According to r2SCAN on r2SCAN+rVV10 geometries, a surface Ru atom (bonded to 9 Ru, and to N of the adsorbate; 1.1 Å below the adsorbate-free surface's top heavy atom; one of 2 alike) beside intact adsorbed Hf(NMe2)4 on (2×2)-O/Ru(0001) (0.25 ML, hcp hollow) (coverage 0.99 per nm²) has a ground-state QTAIM charge of Ru of 0.17 e and a final-state Bader charge of Ru, including the core-hole charge of -0.13 e.